Crystal, Space group, Theory, Formation enthalpy [eV per atom]
Ba2Sn, Fm-3m, hybrid DFT (HSE06), -0.67